First-principles data

formula	space group	functional	result
Ga$_2$V$_3$Ti$_3$	Pmm2	r²SCAN	enthalpy of formation -0.29 eV per atom
Al$_3$Cu$_2$PdHf$_3$	P$\bar{6}$2m	r²SCAN	abs(C$_Q$) for Pd 88.0 MHz; highest Pd NQR frequency 26.4 MHz; V$_{zz}$(Cu) -3.72 ×10²¹ V/m²; η$_Q$(Cu) 0.00; abs(C$_Q$) for Cu 19.8 MHz; highest Cu NQR frequency 9.90 MHz